Simulation summary

wurtzite MgO, (11$\bar{2}$0) slab, film thickness 5.0 Å
functional: PBE
ionisation energy: 5.35 eV
experimental value: MgO (Fm-3m): ionisation energy 6.7 eV (MIES)

trigonal H$_{2}$P$_{2}$ZrO$_{6}$ (P$\bar{3}$m1), two-dimensional crystal, thickness 1 layer
functional: HSE06@PBE
ionisation energy: 7.89 eV

W$_{2}$MoS$_{3}$Se$_{3}$, Br substitutional on S (Br$_{\mathrm{S}}$) (site 2 of 3) in a sheet, 1/9 substitution
functional: HSE06@PBE
ionisation energy: 4.09 eV

orthorhombic LiBiSeTe (Pmn2$_{1}$), (100) slab, film thickness 8.9 Å
functional: rev-vdW-DF2
ionisation energy: 5.00 eV

rhombohedral B$_{2}$AsSb (R3m), (11$\bar{2}$0) slab, film thickness 8.9 Å
functional: HSE06@PBE
ionisation energy: 5.14 eV

HfS2, sheet
functional: PBE
ionisation energy: 6.31 eV

Si2GeSn (P3m1), (11-20) surface, 4.1 Å film, hydrogen-capped
functional: PBE
ionisation energy: 5.43 eV

rhombohedral ordered Ga$_{0.5}$Al$_{0.5}$P (R3m), (11$\bar{2}$0) slab, film thickness 7.7 Å
functional: PBEsol
ionisation energy: 5.58 eV

Ge3SSeTe (Cm), (010) surface, 10.0 Å film
functional: r²SCAN
ionisation energy: 5.14 eV

ordered In$_{0.5}$Ga$_{0.5}$Te, two-dimensional crystal
functional: HSE06
remark: doubtful
ionisation energy: 5.73 eV

rhombohedral ordered Ga$_{0.6}$Al$_{0.4}$P$_{0.2}$As$_{0.8}$ (R3m), (11$\bar{2}$0) slab, film thickness 6.0 Å
functional: PBE+D3(BJ)
ionisation energy: 5.17 eV

HfTiO4 (P21), (001) surface, 15.1 Å film
functional: LDA
ionisation energy: 4.78 eV

orthorhombic ordered Sn$_{0.5}$Ge$_{0.5}$O$_{2}$ (Cmmm), (100) slab, film thickness 6.5 Å
functional: PBEsol
ionisation energy: 8.18 eV

tetragonal ordered Zr$_{0.5}$Ti$_{0.5}$O$_{2}$ (I4$_{1}$/a), (001) slab, film thickness 10.4 Å
functional: PBE
ionisation energy: 7.35 eV

tetragonal MgWO$_{4}$ (I4$_{1}$/amd), (110) slab, film thickness 9.5 Å
functional: SCAN
ionisation energy: 7.62 eV

rhombohedral ordered In$_{0.2}$Al$_{0.8}$P (R3m), (11$\bar{2}$0) slab, film thickness 7.8 Å
functional: PBE+D3(BJ)
ionisation energy: 5.83 eV

W2S3Se (Cm), sheet, 3 layers
functional: HSE06@PBE
remark: doubtful
ionisation energy: 5.70 eV

orthorhombic GaTeCl (Pnnm), two-dimensional crystal, 2 ML
functional: r²SCAN+D3(BJ)
ionisation energy: 6.82 eV

C (Fd-3m), (111) surface, 14.4 Å film, hydrogen-capped
functional: PBEsol
ionisation energy: 3.48 eV

stishovite (SiO$_{2}$), (001) slab, film thickness 8.1 Å
functional: PBEsol
ionisation energy: 6.83 eV
experimental value: SiO2 (amorphous): ionisation energy 9.4 eV

orthorhombic ordered Hf$_{0.5}$Zr$_{0.5}$O$_{2}$ (Pmmn), (010) slab, film thickness 3.6 Å
functional: PBE
ionisation energy: 6.24 eV

orthorhombic In$_{2}$GaAs$_{2}$Sb (Imm2), (100) slab, film thickness 8.6 Å
functional: revTPSS
ionisation energy: 4.88 eV

trigonal ordered Mg$_{0.5}$Zn$_{0.5}$O (P3m1), (11$\bar{2}$0) slab, film thickness 6.6 Å
functional: LDA
ionisation energy: 6.04 eV

tetragonal CdCl$_{2}$ (P$\bar{4}$m2), two-dimensional crystal, 5 ML
functional: r²SCAN+rVV10
ionisation energy: 8.14 eV